{"formula": "MnCo3O8", "sg": "No. 186", "xc": "r²SCAN+U", "energy separation to the next valence band of the same spin [eV]": 0.08}
{"formula": "Sn2Ag2Sc2La", "sg": "No. 166", "xc": "r2SCAN", "DOS at EF [per eV per atom]": 0.58}
{"formula": "In4Pd2Mg", "sg": "No. 166", "xc": "r2SCAN", "ρλ figure of merit along the worst transport axis [×10⁻¹⁶ Ω m²]": 19.7}
{"formula": "Sn2Pt9Co", "sg": "No. 123", "xc": "r2SCAN", "Co 3d PDOS at EF (states/eV/Co atom)": 0.48, "Pt 5d PDOS at EF (states/eV/Pt atom)": 0.66, "Sn 5s PDOS at EF (states/eV/Sn atom)": 0.036, "Sn 5p PDOS at EF (states/eV/Sn atom)": 0.095}
{"formula": "PbNaBrF2", "sg": "No. 99", "xc": "HSE06", "computed minimum direct band gap [eV]": 4.89, "computed band gap including spin-orbit coupling [eV]": 3.97, "computed Eg^dir (with SOC) [eV]": 4.44}
{"formula": "Sn8AgSr4", "sg": "No. 25", "case": "119Sn Mössbauer spectrum", "xc": "r2SCAN", "average isomer shift relative to CaSnO3 or SnO2 [mm/s]": 2.22}
{"formula": "PuRbSe4", "sg": "No. 125", "xc": "r²SCAN+rVV10", "E_above_hull [meV/atom]": 11, "cohesive energy (E_coh) [eV per atom]": 3.81, "density [g/cm^3]": 6.27, "formation enthalpy with spin-orbit coupling [eV per atom]": -1.235}
{"formula": "CoFe7", "sg": "No. 47", "xc": "r2SCAN", "elastic constant C44 [GPa]": 43.6, "elastic constant C55 [GPa]": 118, "elastic constant C66 [GPa]": 107}